Within rev-vdW-DF2, HCHO adsorbed on Rh(111) precovered with 2.5 Me-amd per nm² (1.57 nm² cell, Me-amd: N,N'-dimethylacetamidinate) is found to have a nearest-neighbour C_ads–Rh_surf distance of 2.08 Å, a nearest-neighbour O_ads–Rh_surf distance of 2.17 Å, a d_C–H of the adsorbed species of 1.11 Å and a d_C–O of the adsorbed species of 1.39 Å.